First-principles data

According to r2SCAN+U, Gd7Mo7O30 (space group R-3) has a volume of 12.3 A^3/atom.

At the r2SCAN meta-GGA level, TbIn3F6 (space group R3) shows a formation energy per atom of -2.76 eV atom⁻¹.

At the r2SCAN meta-GGA level, LiZn2GaO4(112) (space group I-42m) shows a surface energy σ of 1.42 J m-2.

At the r2SCAN+U level, CaMn2O3 (space group P-3m1) shows a B0 of 144 GPa.

At the r2SCAN+U level, LiCr(TeO3)2 (space group P3) shows a maximum on-site magnetic moment of 2.42 Bohr magnetons, a spontaneous magnetization of 0.00 T and a ferromagnetic stabilization energy relative to the lowest competing magnetic order of -3 meV per magnetic atom.

According to r2SCAN+rVV10, AlIrSe3 (space group R3m) (temperature: 300) has a r2SCAN Boltzmann-transport lattice thermal conductivity κl along the best-conducting direction at room temperature of 35.07 W/(m·K), an isotope-pure κph at room temperature, averaged over directions (BTE, r2SCAN) of 25.66 W/(m·K), a fractional four-phonon contribution to the inverse lifetime of heat-carrying phonons at room temperature from Boltzmann transport theory at the r2SCAN level of 5.0 %, a phonon mean-free-path at a normalised accumulated thermal conductivity of 0.5 at room temperature (Peierls–Boltzmann equation, r²SCAN) of 103.8 nm, a lattice thermal conductivity along the a axis at room temperature from the Boltzmann transport equation with r2SCAN of 35.07 W/(m·K) and a lattice thermal cond. κ_latt ∥ b (T = 300 K, r2SCAN, Boltzmann eq.) of 35.07 W/(m·K).

At the r2SCAN meta-GGA level, K2TlZn6Sc3O12 (space group C2/m) shows a D_calc of 5.36 g/cm³, a decomposition energy (negative if stable) of 31 meV/atom and an atomization energy per atom of 4.69 eV atom⁻¹.

At the r2SCAN, at 300 K with vibrations level, PON (space group I-43m) shows a r2SCAN volume at room temperature including vibrational effects of 18.45 A^3/atom.

At the r2SCAN meta-GGA level, Ni2CrWO8 (space group P1) shows a magnetic moment of 0.00 Bohr magnetons per atom.

At the Boltzmann equation in the hybrid HSE06 level, Mg6SiO8 (space group Fm-3m) (temperature: 300) shows a Tr(κph)/3 at room temperature at the HSE06 level of 16.1 W/(m·K), a κL along the lowest-κ direction at room temperature (HSE06, BTE) of 16.09 W/(m·K), a κL anisotropy (max/min) at room temperature from the HSE06 phonon BTE of 1.00, an average phonon linewidth-to-frequency ratio at room temperature from the Boltzmann transport equation with HSE06 of 1.14 % and a relative weight of the Wigner coherence term in κ_lat at room temperature (BTE with the HSE06 hybrid functional) of 4.77 %.

According to DD-RSH-CAM with spin-orbit coupling, Sr2AuScO4 (space group Imma) has an offset of the lowest direct gap above the band gap calculated with DD-RSH-CAM of 0.08 eV.

According to r2SCAN+rVV10, Ag2HgGeSe3S(110) (space group Cm) has a surface energy σ of 0.40 J m-2.

At the r2SCAN+U level, CrTaO4 (space group P2/c) shows a lowest zone-center optical phonon frequency of 114 cm^-1.

At the r2SCAN meta-GGA level, C54 TiGe2 (space group Fddd) shows a D_calc of 6.76 g/cm³, a decomposition energy (negative if stable) of 48 meV/atom, an atomization energy per atom of 4.54 eV atom⁻¹ and a total density of states (TDOS) at EF of 0.33 per eV per atom. Experiment gives it a density of 6.69 g/cm³ (TiSi2 type, X-ray).

At the r2SCAN+rVV10 level, HfSn2S4(101) (space group C2/m) shows a surface energy σ of 0.23 J m-2.

At the r2SCAN+rVV10 level, LiCuIn2Te4 (space group I-42m) shows a D_calc of 5.42 g/cm³, a decomposition energy (negative if stable) of 8 meV/atom and an atomization energy per atom of 3.16 eV atom⁻¹.